Calculated properties

Mg<sub>3</sub>LaAl<sub>8</sub> (P3m1) was studied in r2SCAN+SOC, where its density of states within about 0.4 eV of the Fermi level equals 0.389 states/eV per atom.
Within r2SCAN+D3(BJ), Zr2STe3 (Cm) is found to have a density of states within about 0.4 eV of the Fermi level of 0.183 states/eV per atom.
CuAu-I-type MnPd (biaxially strained by -0.5% in the (001) plane) was studied in DFT-PBEsol, where its density of states within about 0.4 eV of the Fermi level equals 0.568 states/eV per atom, its highest zone-centre vibration of the computed cell equals 224.8 cm⁻¹, its largest spin moment on one atom equals 3.685 μB, its energy relative to the unstrained cell equals 0.386 meV/atom and its mean in-plane stress, positive in tension equals -0.852 GPa. In experiments on unstrained MnPd (CuAuI type, P4/mmm), the ordered moment is 4.4 μB (for Mn, 298 K, neutron diffraction).
VSn<sub>3</sub>S<sub>5</sub>Se<sub>3</sub> (Pm) was studied in vdW-DF-cx, where its density of states within about 0.4 eV of the Fermi level equals 0.319 states/eV per atom, its spin polarisation near the Fermi level equals 34.14 % and its largest spin moment on one atom equals 0.661 μB.
Within DFT-HSE06, NbHf<sub>5</sub>C<sub>6</sub> (P-3m1) is found to have a density of states within about 0.4 eV of the Fermi level of 0.157 states/eV per atom.
NbNiPt (C2/c) was studied in DFT-PBEsol, where its density of states within about 0.4 eV of the Fermi level equals 0.687 states/eV per atom, its shear modulus (Hill average) equals 91.14 GPa, its Young's modulus (Hill average) equals 243.2 GPa, its highest zone-centre vibration of the computed cell equals 280.2 cm⁻¹, its energy of mixing from NbPt2 and NbNi2 in the Immm structure equals -7.467 meV/atom and its Poisson's ratio (Hill average) equals 0.334.
Within optPBE-vdW, TiPd<sub>2</sub>Zn (I4/mmm) is found to have a density of states within about 0.4 eV of the Fermi level of 0.833 states/eV per atom.
NbAu4 (C2/m) was studied in DFT-HSE06, where its density of states within about 0.4 eV of the Fermi level equals 0.563 states/eV per atom and its highest zone-centre vibration of the computed cell equals 177.5 cm⁻¹.